formula; system; theory; remark; core-level O 1s binding energy (from the vacuum level of the adsorbate-free surface, calibrated to one measured line) [eV]; core-level O 1s binding-energy shift (relative to the substrate's own line) [eV]
a-SiO2 (4.1 OH/nm²); "O atom (in a molecule with no bond to the surface; bonded to H and C; accepting an H bond from O, donating an H bond to O) of intact adsorbed iPrOH, coverage 0.69 per nm²"; PBEsol ΔSCF on r²SCAN+rVV10 geometries; "its lab check passed, but had no case like this; one small patch, and a learned potential made the glass; the surface is metastable, as it has a lower form"; 538.32; 0.15